Computed values

At the HSE06 level, the Pd_Si defect in non-crystalline Si₃₃.₃₃O₆₆.₆₇ (remark: this method failed its lab check; a learned potential made the glass; HSE06 spreads holes too much in silica) shows a standard deviation of the (+1/0) charge transition level above the VBM across sites of 0.38 eV, a standard deviation of the (0/-1) charge transition level above the VBM across sites of 0.21 eV and a standard deviation of the (-1/-2) charge transition level above the VBM across sites of 0.17 eV.
At the r2SCAN+rVV10 level, amorphous Ti74Nb20Ta6 oxide (remark: a learned potential made the glass) shows an ε_∞ of 5.45 and a static dielectric constant of 33.9.
According to r²SCAN, a-Fe₇₁Ta₁₇B₁₂ (remark: a learned potential made the glass; this method failed its lab check) has a vibrational contribution to the thermal conductivity at 300 K of 0.61 W/(m·K).
According to r2SCAN+rVV10, amorphous Al55Hf24Si21 oxynitride with 28% N (remark: a learned potential made the glass; this method failed its lab check; its conductivities tend to be low) has an Allen–Feldman (AF) thermal conductivity at T = 300 K of 0.920 W/(m·K) and a D_th at 300 K of 0.403 mm²/s.
At the r2SCAN+rVV10 level, non-crystalline Al₀.₇₈Si₀.₂₂O₀.₆₄₄N₀.₆₄₄ (remark: a learned potential made the glass) shows a harmonic specific heat at 500 K of 0.997 J/(g K) and a harmonic specific heat at 600 K of 1.06 J/(g K).
At the r2SCAN+rVV10 level, non-crystalline 53ZrO₂-47HfO₂ (mol%) (remark: a learned potential made the glass; this method failed its lab check; its conductivities tend to be low) shows a harmonic (Allen-Feldman) thermal conductivity at 100 K of 0.436 W/(m·K), a harmonic (Allen-Feldman) thermal conductivity at 150 K of 0.620 W/(m·K), a harmonic (Allen-Feldman) thermal conductivity at 200 K of 0.757 W/(m·K), a harmonic (Allen-Feldman) thermal conductivity at 250 K of 0.855 W/(m·K), a harmonic (Allen-Feldman) thermal conductivity at 400 K of 1.01 W/(m·K) and a harmonic (Allen-Feldman) thermal conductivity at 500 K of 1.06 W/(m·K).
At the r2SCAN+rVV10 level, non-crystalline Si₀.₅₇Al₀.₄₃O₁.₅₃N₀.₁₇ (remark: a learned potential made the glass; this method failed its lab check; its conductivities tend to be low) shows a harmonic (Allen-Feldman) thermal conductivity at 100 K of 0.470 W/(m·K), a harmonic (Allen-Feldman) thermal conductivity at 150 K of 0.698 W/(m·K), a harmonic (Allen-Feldman) thermal conductivity at 200 K of 0.865 W/(m·K), a harmonic (Allen-Feldman) thermal conductivity at 250 K of 0.987 W/(m·K), a harmonic (Allen-Feldman) thermal conductivity at 400 K of 1.20 W/(m·K) and a harmonic (Allen-Feldman) thermal conductivity at 500 K of 1.27 W/(m·K).
According to r2SCAN with HSE06's shift, non-crystalline 70.1TiO₂-18.2Nb₂O₅-11.7Ta₂O₅ (mol%) (remark: a learned potential made the glass) has a theoretical Tauc gap of 4.131 eV and a refractive index at 633 nm of 2.302.
At the r²SCAN level, non-crystalline Si₀.₈₆Ba₀.₁₄O₀.₆₂₂N₀.₈₂₅ (remark: a learned potential made the glass) shows a static dielectric constant of 8.616.
According to r²SCAN, non-crystalline 59.9SnO₂-14.6In₂O₃-12.7Ga₂O₃-12.7ZnO (mol%) (remark: a learned potential made the glass) has a static dielectric constant of 13.099.
At the r²SCAN level, the Nb_Si defect in non-crystalline Si₄₀N₄₀O₂₀ (mean over sites, Fermi level at the valence band's top, against bcc Nb and Si) (remark: the same calculation in HSE06 failed its lab check in oxides; a learned potential made the glass) shows a formation energy in charge state +1 of 0.29 eV, a formation energy in charge state 0 of 1.65 eV and a formation energy in charge state -1 of 3.93 eV.
At the r2SCAN+rVV10 level, non-crystalline 33.3Ta₂O₅-57.3SiO₂-9.3TiO₂ (mol%) (remark: a learned potential made the glass) shows an average Z*(O) of -2.12 e, an average Z*(Si) of 3.83 e, an average Z*(Ta) of 5.64 e and an average Z*(Ti) of 4.42 e.
At the r2SCAN+rVV10 level, non-crystalline 37Ta₂O₅-34.2PbO-28.8ZrO₂ (mol%) (remark: a learned potential made the glass) shows an ε_∞ of 4.46 and a static dielectric constant of 22.8.
According to r2SCAN+rVV10, non-crystalline Al₀.₈₉Si₀.₁₁O₀.₇₄₅N₀.₅₄ (remark: a learned potential made the glass; this method failed its lab check; its conductivities tend to be low) has a harmonic (Allen-Feldman) thermal conductivity at 100 K of 0.557 W/(m·K), a harmonic (Allen-Feldman) thermal conductivity at 150 K of 0.897 W/(m·K), a harmonic (Allen-Feldman) thermal conductivity at 200 K of 1.16 W/(m·K), a harmonic (Allen-Feldman) thermal conductivity at 250 K of 1.35 W/(m·K), a harmonic (Allen-Feldman) thermal conductivity at 400 K of 1.67 W/(m·K) and a harmonic (Allen-Feldman) thermal conductivity at 500 K of 1.78 W/(m·K).
According to r2SCAN+rVV10, amorphous Al56Si23Ca21 oxide (remark: a learned potential made the glass; this method failed its lab check; its conductivities tend to be low) has an Allen–Feldman (AF) thermal conductivity at T = 300 K of 1.03 W/(m·K) and a D_th at 300 K of 0.485 mm²/s.
At the r2SCAN with HSE06's shift level, non-crystalline Ge₁₈Te₈₂ (remark: a learned potential made the glass; this method failed a lab check: Tauc gap, between like materials) shows a theoretical Tauc gap of 0.605 eV.
At the HSE06 level, the Mn_Si defect in non-crystalline Si₄₂.₈₆N₅₇.₁₄ (mean over sites) (remark: this method failed its lab check in oxides; a learned potential made the glass) shows a (0/+1) CTL above the VBM of 0.27 eV, a (0/+1) CTL below the CBM of 3.94 eV, a (-1/0) CTL above the VBM of 1.12 eV, a (-1/0) CTL below the CBM of 3.09 eV, a (-2/-1) CTL above the VBM of 2.40 eV and a (-2/-1) CTL below the CBM of 1.81 eV.
At the r2SCAN+rVV10 level, amorphous Al79Hf16Ta5 oxide (remark: a learned potential made the glass) shows a harmonic specific heat at 100 K of 0.160 J/(g K), a harmonic specific heat at 150 K of 0.273 J/(g K), a harmonic specific heat at 200 K of 0.371 J/(g K), a harmonic specific heat at 250 K of 0.452 J/(g K), a harmonic specific heat at 300 K of 0.515 J/(g K) and a harmonic specific heat at 400 K of 0.600 J/(g K).
According to a learned potential, non-crystalline Si₀.₆₈Sr₀.₃₂O₁.₃₅N₀.₂₂ has a mass density of 3.175 g/cm³, an atomic density of 68.432 atoms/nm³ and a mean cation co-ordination number of 4.914.
According to r2SCAN+rVV10, non-crystalline La₀.₆₃Al₀.₁₉Hf₀.₀₉Y₀.₀₉O₀.₉₀₆N₀.₄₂₆ (remark: a learned potential made the glass) has a mass density of 6.040 g/cm³, a Young's modulus E of 83.087 GPa, a mean number of nearest neighbours around a cation of 5.656, an average bond length of 2.361 angstrom and a formation energy per atom of -2.888 eV per atom.
According to HSE06, ruthenium on the indium site in amorphous In–Ga–Zn–O (14.3 at.% In, 14.3 at.% Ga, 14.3 at.% Zn and 57.1 at.% O) (mean value for the sites sampled) (remark: this method missed its lab check; a learned potential made the glass; only 2 of 6 sites gave a value) has a +2 → +3 charge transition level above the valence band top, atoms fixed in the relaxed structure of charge state +2 of -0.66 eV and an E_c − E_vert(+2→+3) of 3.35 eV.
At the r2SCAN+rVV10 level, non-crystalline 74.7SnO₂-14.9Al₂O₃-10.3MgO (mol%) (remark: a learned potential made the glass; this method failed its lab check; its conductivities tend to be low) shows a harmonic (Allen-Feldman) thermal conductivity at 600 K of 1.03 W/(m·K).
At the r2SCAN+rVV10 level, non-crystalline Sb₁₃Se₄₈Te₃₉ (remark: a learned potential made the glass) shows a harmonic specific heat at 100 K of 0.193 J/(g K), a harmonic specific heat at 150 K of 0.216 J/(g K), a harmonic specific heat at 200 K of 0.226 J/(g K), a harmonic specific heat at 250 K of 0.231 J/(g K), a harmonic specific heat at 300 K of 0.234 J/(g K) and a harmonic specific heat at 400 K of 0.237 J/(g K).
According to r2SCAN with HSE06's shift, non-crystalline 88HfO₂-12ZrO₂ (mol%) (remark: a learned potential made the glass) has a theoretical Tauc gap of 5.306 eV and a refractive index at 633 nm of 2.121.